Computed values

crystal & symmetry & theory & volume [Å³/atom] \\
\hline
cubic TiFeCoIn & No. 216 & SevenNet-0 (machine-learned potential) & 14 \\